Calculated properties

compound & space group & case & functional & result \\
\hline
Ta2VC & P63/mmc & - & PET-OMat-S (machine-learned potential) & lowest zone-center optical phonon frequency (negative if imaginary) 23.40 cm⁻¹ \\
trigonal ordered Mg$_{0.5}$Cd$_{0.5}$S & P3m1 & -3% uniaxial strain parallel to [1$\bar{1}$00] & r²SCAN & lowest zone-center optical phonon frequency (negative if imaginary) 61.30 cm⁻¹ \\
tetragonal BaCo$_{2}$Ge$_{2}$ & I4/mmm & - & HSE06 & lowest zone-center optical phonon frequency (negative if imaginary) 103.8 cm⁻¹ \\
MoSi2-type Zr$_{2}$Pd & - & shear strain of +1.5% between the [110] and [001] directions & PBEsol & lowest zone-center optical phonon frequency (negative if imaginary) 118.1 cm⁻¹ \\
HfSn3O8 & Pmmm & - & r²SCAN & lowest zone-center optical phonon frequency (negative if imaginary) 72.55 cm⁻¹; Tr(κ$_{L}$)/3 at 300 K 31.83 W/m·K; average lattice thermal conductivity of the isotopically pure crystal at 300 K 32.83 W/m·K \\
tetragonal ZrTa$_{2}$Si$_{2}$ & P4/mbm & - & PET-OMAD-S (machine-learned potential) & lowest zone-center optical phonon frequency (negative if imaginary) 103.8 cm⁻¹ \\
rhombohedral Na$_{3}$TaSSe$_{3}$ & R3m & at the lattice parameters of Ag$_{3}$TaSSe$_{3}$ & r²SCAN & lowest zone-center optical phonon frequency (negative if imaginary) -79.66 cm⁻¹; ⟨ε$_{∞}$⟩ 3.161; long-wavelength index of refraction (isotropic average) 1.778; birefringence n$_{∥}$ − n$_{⊥}$ relative to the optic axis -0.045 \\
Ba₂FHI₂ & P-4m2, #115 & uniaxial [110] strain of +1.6%, laterally clamped & PBEsol & lowest zone-center optical phonon frequency (negative if imaginary) 62.25 cm⁻¹; ⟨ε$_{∞}$⟩ 4.329; long-wavelength index of refraction (isotropic average) 2.080 \\
Ga2Al5As4Sb3 & R3m & - & N12 & lowest zone-center optical phonon frequency (negative if imaginary) 32.13 cm⁻¹ \\
tetragonal SrHfAu$_{2}$ & P4/mmm & at the lattice parameters of SrHfPd$_{2}$ & LDA & lowest zone-center optical phonon frequency (negative if imaginary) 85.55 cm⁻¹ \\
rhombohedral ScFBrI & R3m & - & rVV10 & lowest zone-center optical phonon frequency (negative if imaginary) 76.07 cm⁻¹ \\
orthorhombic BaPtAlSn$_{2}$ & Imm2 & at the lattice parameters of BaPtInSn$_{2}$ & PBEsol & lowest zone-center optical phonon frequency (negative if imaginary) 49.44 cm⁻¹ \\